Calculated properties

HSE06 run on Ga3PAs2 (C222_1), (110) face, film thickness 5.3 Å (remark: doubtful: the cells may differ in a second way, such as a distortion that only some of them made, so their differences needn't come from the stated change) finished: height difference between the highest and lowest nuclei in the film = 5.637 Å
PBEsol run on NiVBaP2 (I-4m2), (100) face, film thickness 5.8 Å (remark: doubtful: the cells may differ in a second way, such as a distortion that only some of them made, so their differences needn't come from the stated change) finished: height difference between the highest and lowest nuclei in the film = 4.014 Å